crystal; space group; case; theory; remark; result
orthorhombic V2Mo3; Fmmm, orthorhombic; -; r2SCAN meta-GGA; -; "D(E) averaged from about 0.4 eV below to about 0.4 eV above EF 0.630 states/eV per atom; highest phonon frequency at q = 0 for the cell used in the calculation 307.7 1/cm"
InGe2; C2/m; -; HSE06 hybrid DFT; -; D(E) averaged from about 0.4 eV below to about 0.4 eV above EF 0.401 states/eV per atom
orthorhombic NbW2Mo9; Immm, orthorhombic; biaxially strained by -1.5% in the (010) plane; r2SCAN+SOC; -; "D(E) averaged from about 0.4 eV below to about 0.4 eV above EF 0.526 states/eV per atom; elastic strain energy 10.86 meV atom⁻¹; average of the two in-plane principal stresses (tension taken as positive) -7.394 GPa"
orthorhombic Y2Mn3FeAl4C2; Fmmm, orthorhombic; -; DFT (PBEsol); -; "D(E) averaged from about 0.4 eV below to about 0.4 eV above EF 0.621 states/eV per atom; spin polarization P close to the Fermi level -10.60 %; Voigt–Reuss–Hill shear modulus 102.1 GPa; Young's modulus (Voigt–Reuss–Hill average) 251.1 GPa; highest phonon frequency at q = 0 for the cell used in the calculation 672.5 1/cm; maximum site-projected spin moment 1.063 μB"
trigonal Y3AuZn2; P-3m1, trigonal; -; DFT (PBEsol); -; "D(E) averaged from about 0.4 eV below to about 0.4 eV above EF 0.822 states/eV per atom; Voigt–Reuss–Hill shear modulus 32.71 GPa; Young's modulus (Voigt–Reuss–Hill average) 85.88 GPa; C11 126.5 GPa; C12 55.30 GPa; C13 49.65 GPa"
1T-PdS2; -; -; r2SCAN+D3(BJ); -; "D(E) averaged from about 0.4 eV below to about 0.4 eV above EF 0.302 states/eV per atom; highest phonon frequency at q = 0 for the cell used in the calculation 333.6 1/cm"
orthorhombic AgAu2SF2; Immm, orthorhombic; -; HSE06 hybrid DFT; -; "D(E) averaged from about 0.4 eV below to about 0.4 eV above EF 0.142 states/eV per atom; highest phonon frequency at q = 0 for the cell used in the calculation 318.8 1/cm"
monoclinic Sc4TiVPd6; C2/m, monoclinic; -; r2SCAN meta-GGA; doubtful; "D(E) averaged from about 0.4 eV below to about 0.4 eV above EF 0.729 states/eV per atom; spin polarization P close to the Fermi level 4.54 %; maximum site-projected spin moment 2.688 μB"